- RbKAg₂Cl₆ (P1̄, no. 2): r²SCAN incompressibility 15 GPa
- Mg2CdZnSe4 (P3m1), (11-20) surface, 8.3 Å film: GGA-PBEsol EA 3.8 eV
- CaIr₄Si₂(0 0 1) surface (P4₂/mnm, no. 136), 3.8 Å thick film: r²SCAN workfunction 4.4 eV
- Ta₇Mo (Pmmm, no. 47), W incorporated on the Ta sublattice (site 4 of 5), substituted fraction x = 1/28: PET-MAD-S 1.6 (machine-learned potential) energy of substitution 0.0 eV
- ZrNi₂Si(101̄0) surface (P6₃/mmc, no. 194), 6.8 Å thick film: HSE (remark: doubtful: it includes the strain energy of another functional's geometry) surface formation energy 2.7 J/m^2
- Ga₂PSb, (010) thin film, ~7 Å thick ({11-20} of the parent hexagonal lattice): HSE (remark: doubtful: this k-mesh is coarse for a metal) workfunction 4.7 eV
- Pt₂AgZn₂(1 0 0) surface (P4/mbm, no. 127), 11.0 Å thick film: HSEsol (remark: doubtful: it includes the strain energy of another functional's geometry) surface formation energy 1.7 J/m^2
- AgCuF₆ (P312, no. 149), neutral Ag interstitial, relative to the pure elements, supercell of 24 atoms: r²SCAN defect formation enthalpy ΔHf -0.6 eV
- chalcopyrite AgAlTe₂, W incorporated on the Ag sublattice, substituted fraction x = 1/8: BLYP (remark: doubtful: it includes the strain energy of another functional's geometry) energy of substitution 4.9 eV
- CaScSe2, (100) film, about 8 Å thick ({110} on the underlying cubic axes): DFT-LDA electronic density of states near the Fermi level (within about 0.2 eV) 0.448 states/eV per atom
- CaMgZn2Al (I-4m2), (100) surface, 6.3 Å film: GGA-PBEsol calculated bandgap energy 0.0 eV
- InGa₃PAs₃(112̄0) surface (R3m, no. 160), 6.1 Å thick film: HSEsol+SOC EA 4.6 eV